DFT results

| Compound | Space group | Functional | Result |
|---|---|---|---|
| Sn$_{4}$TeSe$_{3}$ | Pm, no. 6 | r²SCAN+rVV10 | nearest neighbours (Sn–Se) 2.74 Å; nearest neighbours (Sn–Te) 2.94 Å |
| cubic (NH$_{4}$)$_{2}$TeBr$_{6}$ | - | r²SCAN+rVV10 | nearest neighbours (N–H) 1.03 Å; nearest neighbours (Te–Br) 2.70 Å |
| Ba3SnGe2O8 | P-3m1 | DFT-r2SCAN | nearest neighbours (Ge–O) 1.72 Å; nearest neighbours (Sn–O) 2.39 Å; nearest neighbours (Ba–O) 2.41 Å |
| Ti$_{2}$TaSi$_{2}$ | P4/mbm, no. 127 | DFT-r2SCAN | nearest neighbours (Si–Si) 2.38 Å; nearest neighbours (Ti–Si) 2.55 Å; nearest neighbours (Ta–Si) 2.64 Å |
| Zr7Ir2Te2 | Imm2 | DFT-r2SCAN | nearest neighbours (Zr–Ir) 2.67 Å; nearest neighbours (Zr–Te) 2.93 Å |
| SnP$_{2}$ | Pa$\bar{3}$, no. 205 | DFT-r2SCAN | nearest neighbours (P–P) 2.14 Å; nearest neighbours (Sn–P) 2.69 Å |
| C15 MgCu$_{2}$ | - | DFT-r2SCAN | nearest neighbours (Cu–Cu) 2.46 Å; nearest neighbours (Mg–Cu) 2.88 Å |
| AgPuO3 | Pnma | DFT-r2SCAN | nearest neighbours (Pu–O) 2.07 Å; nearest neighbours (Ag–O) 2.26 Å |
| La$_{2}$YGa$_{2}$ | P4/mbm, no. 127 | DFT-r2SCAN | nearest neighbours (Ga–Ga) 2.64 Å; nearest neighbours (Y–Ga) 3.14 Å; nearest neighbours (La–Ga) 3.29 Å |
| TlSr$_{5}$I$_{5}$ | C2/m, no. 12 | r²SCAN+rVV10 | nearest neighbours (Tl–Sr) 3.13 Å; nearest neighbours (Sr–I) 3.34 Å |
| Sc$_{4}$Co$_{2}$NiIr | R$\bar{3}$m, no. 166 | DFT-r2SCAN | nearest neighbours (Sc–Co) 2.74 Å; nearest neighbours (Sc–Ir) 2.75 Å; nearest neighbours (Sc–Ni) 2.75 Å |
| CsK$_{3}$Ag$_{2}$As$_{2}$ | Pm, no. 6 | r²SCAN+rVV10 | nearest neighbours (Ag–As) 2.54 Å; nearest neighbours (K–As) 3.38 Å; nearest neighbours (K–K) 3.49 Å; nearest neighbours (Cs–K) 3.51 Å |